Within PBEsol on HSE06 geometries, the In–Au complex (InSi–AuSi) in Si (charge -1, spin 1/2, about Cs symmetry, nucleus: Si with 3 Si at 2.32 to 2.36 Å and 1 Au at 2.38 Å, with the most spin, mean of 2 alike) (remark: the isotropic part lacks core polarization) is found to have a ²⁹Si a_iso of -66.8 MHz and an A_dip(²⁹Si) (A∥ = A_iso + 2A_dip) of -16.7 MHz.